Calculated properties

crystal; space group; case; theory; remark; surface energy per unit area [J m⁻²]
Ta₆Ni₇Sn₇ intermetallic; R3; (3-1-21) surface, no spin; DFT (r2SCAN); -; 1.98
sodium osmium vanadium oxide (Na₂OsVO₆); C2/m; (021) surface; DFT (r2SCAN); -; 0.97
Be9BO9N; Cm; (010) surface; DFT (r2SCAN); -; 1.68
Zr₃Rh₂In₃ intermetallic; P-62m; (11-21) surface; DFT (r2SCAN); -; 1.48
SrI₂ (strontium iodide); Pbca; (001) surface; r2SCAN+rVV10; -; 0.31
Na₄CdOF₄(110) surface; P4/mmm; -; DFT (r2SCAN); -; 0.49
InMo3F12; R-3; (10-14) surface; DFT (r2SCAN); may be polar; 0.96
FeRu₃ intermetallic; P-6m2; (0001) surface; DFT (r2SCAN); -; 2.53